Calculations on RuIn31Sb32 in P-43m with r²SCAN+rVV10 yield a magnetic moment per atom of 0.00 μB per atom. With r2SCAN, we obtain for DyCuPb in P63mc (remark: 4f moments left out) a magnetic moment per atom of 0.00 μB per atom. With r²SCAN+rVV10, we obtain for Sc2TeS2 in Immm a magnetic moment per atom of 0.00 μB per atom. With r2SCAN, we obtain for Pt3BiSbSe2 in C2/m a magnetic moment per atom of 0.00 μB per atom. Calculations on Tb3Cu4Sn2Ge2 in Immm with r2SCAN (remark: 4f moments left out) yield a magnetic moment per atom of 0.00 μB per atom. With r²SCAN+rVV10, we obtain for TaTe5 in Cmcm a magnetic moment per atom of 0.00 μB per atom. Calculations on NiSn3 in P63/m with r²SCAN+rVV10 yield a magnetic moment per atom of 0.00 μB per atom. Calculations on Co3Os in Fm-3m with r2SCAN yield a magnetic moment per atom of 1.87 μB per atom. Calculations on GdSnSbO6 in P312 with r2SCAN (remark: the magnetic order is undecided) yield a magnetic moment per atom of 0.78 μB per atom. With r²SCAN+rVV10, we obtain for La6Ir2O in P21/c a magnetic moment per atom of 0.00 μB per atom. Calculations on DyBiBr6 in R3 with r²SCAN+rVV10 (remark: 4f moments left out) yield a magnetic moment per atom of 0.00 μB per atom. Calculations on Hg4CdTe5 in I-4m2 with r²SCAN+rVV10 yield a magnetic moment per atom of 0.00 μB per atom. With r2SCAN, we obtain for Ag16Cu8RhP7Se32 in P1 a magnetic moment per atom of 0.00 μB per atom. Calculations on Cu2ZnGeS4 in Pc with r2SCAN yield a magnetic moment per atom of 0.00 μB per atom. With r²SCAN+U, we obtain for CdZn8Fe3(PO4)8 in P-1 (remark: the magnetic order is undecided) a magnetic moment per atom of 0.23 μB per atom. Calculations on YMgRhIn3 in Pmma with r2SCAN yield a magnetic moment per atom of 0.00 μB per atom. With r²SCAN+rVV10, we obtain for LiGeSbTe3 in Imm2 a magnetic moment per atom of 0.00 μB per atom. Calculations on Sc5S6 in C2/m with r²SCAN+rVV10 yield a magnetic moment per atom of 0.00 μB per atom. With r2SCAN, we obtain for YB3O6 in C2 a magnetic moment per atom of 0.00 μB per atom. With r²SCAN+rVV10, we obtain for Sr3As4 in Fdd2 a magnetic moment per atom of 0.00 μB per atom. Calculations on Bi12NiIn3O28 in P1 with r2SCAN (remark: the magnetic order is undecided) yield a magnetic moment per atom of 0.02 μB per atom. With r2SCAN, we obtain for Ho5ZnIn4 in P4/mmm (remark: 4f moments left out; the magnetic order is undecided) a magnetic moment per atom of 0.02 μB per atom. With r²SCAN+rVV10, we obtain for MgHg2Te2S in Cmc21 a magnetic moment per atom of 0.00 μB per atom. Calculations on CdZrBr6 in P-31c with r²SCAN+rVV10 yield a magnetic moment per atom of 0.00 μB per atom. Calculations on Ca2Ag12Ga5 in R-3m with r2SCAN yield a magnetic moment per atom of 0.00 μB per atom. Calculations on HfNb2Mo in Immm with r2SCAN yield a magnetic moment per atom of 0.00 μB per atom. Calculations on Ag2InBSe4 in I-4 with r²SCAN+rVV10 yield a magnetic moment per atom of 0.00 μB per atom. With r²SCAN+rVV10, we obtain for RbSnTe2 in I4/mcm a magnetic moment per atom of 0.00 μB per atom. Calculations on TmRu2Ge2 in I4/mmm with r2SCAN (remark: 4f moments left out) yield a magnetic moment per atom of 0.00 μB per atom. Calculations on CuZn3InS5 in Cm with r2SCAN yield a magnetic moment per atom of 0.00 μB per atom. Calculations on Bi7Al16TaSe32 in I4 with HSEsol (remark: the magnetic order is undecided) yield a magnetic moment per atom of 0.04 μB per atom. Calculations on BiCu3Ni4O12 in Im-3 with r2SCAN yield a magnetic moment per atom of 0.20 μB per atom.